Computed values

compound  symmetry  case  theory  remark  result
CdGa4Sb4Se  R3m  holes  HSE06 with spin–orbit coupling  -  (PF/τ)_max (300 K) 2.4 ×10¹⁰ W/(m K² s); (PF/τ)_max (600 K) 8.0 ×10¹⁰ W/(m K² s); (PF/τ)_max (900 K) 16 ×10¹⁰ W/(m K² s)
NbBr₄ (niobium tetrabromide)  C2/m, no. 12  -  r2SCAN with spin–orbit coupling  The undoped crystal's own electrons and holes change the coefficient by 10 μV/K or more up to 10¹⁸ per cm³ at 600 K and up to 10¹⁹ at 900 K, and the second set's often at heavier doping and lower temperature too. Those values, of which some even have their sign reversed, hang on the gap, and on giving electrons and holes the same relaxation time. r2SCAN usually makes a gap too narrow. HSE06 gives these bands a gap of 1.75 eV; The holes are so heavy that they may hop rather than move in bands, which the calculation assumes  Seebeck coefficient at zero doping and T = 600 K -767 μV/K; Seebeck coefficient at zero doping and T = 900 K -531 μV/K